DFT results

Fe1 Ni5 Te6 [R-3, no. 148] was studied in PBEsol+DMFT, where its maximum dynamically screened moment of a d shell in the paramagnetic state equals 2.078 μ_B and its maximum equal-time d-shell moment equals 2.450 μ_B.
Within PBEsol+DMFT, MoRuIrO6 [P3m1] (+1% biaxial strain in the (0001) plane) is found to have a maximum dynamically screened moment of a d shell in the paramagnetic state of 1.822 μ_B and a maximum equal-time d-shell moment of 2.167 μ_B.
Within PBEsol+DMFT, Mn4Fe2SiGe5 [Immm] is found to have a maximum dynamically screened moment of a d shell in the paramagnetic state of 1.846 μ_B and a maximum equal-time d-shell moment of 2.537 μ_B.
Within PBEsol+DMFT, MoSi2-type Ti2Zn is found to have a maximum dynamically screened moment of a d shell in the paramagnetic state of 0.153 μ_B, a maximum equal-time d-shell moment of 1.698 μ_B and a quasiparticle mass enhancement 1/Z of 1.191.
Cs1 Pd1 Rb1 S2 [Imm2, no. 44] was studied in PBEsol+DMFT, where its maximum dynamically screened moment of a d shell in the paramagnetic state equals 0.013 μ_B and its maximum equal-time d-shell moment equals 0.789 μ_B.
Mg2TiGeO6 [R3] was studied in PBEsol+DMFT, where its maximum dynamically screened moment of a d shell in the paramagnetic state equals 0.029 μ_B and its maximum equal-time d-shell moment equals 1.150 μ_B.
Within PBEsol+DMFT, Ba2 Co1 Ga1 [R3m, no. 160] (using the Ba2PtGa cell parameters) is found to have a maximum dynamically screened moment of a d shell in the paramagnetic state of 0.534 μ_B, a maximum equal-time d-shell moment of 1.490 μ_B and a quasiparticle mass enhancement 1/Z of 1.434.
Within PBEsol+DMFT, C4 Nb1 Si2 Ta1 [P3m1, no. 156] is found to have a maximum dynamically screened moment of a d shell in the paramagnetic state of 0.046 μ_B, a maximum equal-time d-shell moment of 1.629 μ_B and a quasiparticle mass enhancement 1/Z of 1.031.
Within PBEsol+DMFT, In1 Rh2 Sn3 [Fmm2, no. 42] is found to have a maximum dynamically screened moment of a d shell in the paramagnetic state of 0.044 μ_B, a maximum equal-time d-shell moment of 1.151 μ_B and a quasiparticle mass enhancement 1/Z of 1.051.
Cu1 Fe2 Pd4 Pt1 [Cmmm, no. 65] was studied in PBEsol+DMFT, where its maximum dynamically screened moment of a d shell in the paramagnetic state equals 2.982 μ_B and its maximum equal-time d-shell moment equals 3.085 μ_B.
Hf2 Pd1 W1 [P4/mmm, no. 123] (uniaxial strain ε = +1.5% along [110]) was studied in PBEsol+DMFT, where its maximum dynamically screened moment of a d shell in the paramagnetic state equals 0.014 μ_B, its maximum equal-time d-shell moment equals 0.793 μ_B and its quasiparticle mass enhancement 1/Z equals 1.004.
Within PBEsol+DMFT, C3 Mo1 Si2 [P3m1, no. 156] is found to have a maximum dynamically screened moment of a d shell in the paramagnetic state of 0.137 μ_B, a maximum equal-time d-shell moment of 1.749 μ_B and a quasiparticle mass enhancement 1/Z of 1.131.
Co1 Ga1 Ir1 Sc1 [F-43m, no. 216] was studied in PBEsol+DMFT, where its maximum dynamically screened moment of a d shell in the paramagnetic state equals 0.171 μ_B, its maximum equal-time d-shell moment equals 1.432 μ_B and its quasiparticle mass enhancement 1/Z equals 1.378.
Within PBEsol+DMFT, Ca1 Pt2 Ti1 Zr1 [I-4m2, no. 119] is found to have a maximum dynamically screened moment of a d shell in the paramagnetic state of 0.150 μ_B, a maximum equal-time d-shell moment of 1.640 μ_B and a quasiparticle mass enhancement 1/Z of 1.086.
Ru3 Ta1 [Pm-3m, no. 221] was studied in PBEsol+DMFT, where its maximum dynamically screened moment of a d shell in the paramagnetic state equals 0.139 μ_B, its maximum equal-time d-shell moment equals 1.548 μ_B and its quasiparticle mass enhancement 1/Z equals 1.194.
Within PBEsol+DMFT, Ba1 Ge2 Ni2 [Fmmm, no. 69] is found to have a maximum dynamically screened moment of a d shell in the paramagnetic state of 0.054 μ_B, a maximum equal-time d-shell moment of 0.980 μ_B and a quasiparticle mass enhancement 1/Z of 1.171.
Within PBEsol+DMFT, Nb1 Pt3 Zn2 [P4/mmm, no. 123] is found to have a maximum dynamically screened moment of a d shell in the paramagnetic state of 0.144 μ_B, a maximum equal-time d-shell moment of 1.728 μ_B and a quasiparticle mass enhancement 1/Z of 1.059.
Co6 Ga4 Mn1 V1 [C2/m, no. 12] was studied in PBEsol+DMFT, where its maximum dynamically screened moment of a d shell in the paramagnetic state equals 3.365 μ_B and its maximum equal-time d-shell moment equals 3.559 μ_B.
Within PBEsol+DMFT, Ge1 Ni2 Si1 Zr2 [P4mm, no. 99] (using the Nb2Ni2GeSi cell parameters) is found to have a maximum dynamically screened moment of a d shell in the paramagnetic state of 0.101 μ_B, a maximum equal-time d-shell moment of 1.003 μ_B and a quasiparticle mass enhancement 1/Z of 1.256.
Co1 Ge1 Ta1 [P6_3mc, no. 186] was studied in PBEsol+DMFT, where its maximum dynamically screened moment of a d shell in the paramagnetic state equals 0.050 μ_B, its maximum equal-time d-shell moment equals 1.390 μ_B and its quasiparticle mass enhancement 1/Z equals 1.198.
Al2 Ru1 [Fm-3m, no. 225] was studied in PBEsol+DMFT, where its maximum dynamically screened moment of a d shell in the paramagnetic state equals 0.049 μ_B, its maximum equal-time d-shell moment equals 1.342 μ_B and its quasiparticle mass enhancement 1/Z equals 1.086.
Within PBEsol+DMFT, Au4 Rh5 [I4/mmm, no. 139] is found to have a maximum dynamically screened moment of a d shell in the paramagnetic state of 0.310 μ_B, a maximum equal-time d-shell moment of 1.303 μ_B and a quasiparticle mass enhancement 1/Z of 1.344.
Within PBEsol+DMFT, As1 La1 Ni1 [P6_3/mmc, no. 194] is found to have a maximum dynamically screened moment of a d shell in the paramagnetic state of 0.045 μ_B, a maximum equal-time d-shell moment of 0.988 μ_B and a quasiparticle mass enhancement 1/Z of 1.146.
Within PBEsol+DMFT, Ge2 Rh1 [Pnnm, no. 58] is found to have a maximum dynamically screened moment of a d shell in the paramagnetic state of 0.000 μ_B, a maximum equal-time d-shell moment of 1.173 μ_B and a quasiparticle mass enhancement 1/Z of 1.028.